Calculated properties

We ran PBE+D3(BJ) on the mercury gallium sulfide HgGaS₂ (P-6m2) (remark: doubtful) and found that its mean distance d_avg of the 4 nearest atoms from the Hg site is 2.573 angstrom.

We ran DFT (PBE) on ordered Hg₀.₅Zn₀.₅S₀.₇₅Se₀.₂₅ (Pm) and found that its mean distance d_avg of the 4 nearest atoms from the Hg site is 2.596 angstrom.

We ran DFT (PBEsol) on ordered Cd₀.₅Hg₀.₅Cu₂SiSe₄ (Pm) and found that its mean distance d_avg of the 4 nearest atoms from the Hg site is 2.672 angstrom.

When Hg4SSeTe2 (Pm) is calculated with DFT (PBEsol), the mean distance d_avg of the 4 nearest atoms from the Hg site is 2.721 angstrom.

We ran DFT (PBE) on the magnesium mercury oxide MgHg₅O₆ (Cm) and found that its mean distance d_avg of the 4 nearest atoms from the Hg site is 2.295 angstrom.

We ran DFT (PBEsol) on Hg₅ZnS₅Se (P2) and found that its mean distance d_avg of the 4 nearest atoms from the Hg site is 2.569 angstrom.

We ran r2SCAN meta-GGA on Hg₆SSe₅ (Cm) and found that its mean distance d_avg of the 4 nearest atoms from the Hg site is 2.664 angstrom.